Computed values

According to PET-OMAD-S (machine-learned potential), Al3GaSc2N6 (P-1) has an energy of formation of -1.31 eV/atom.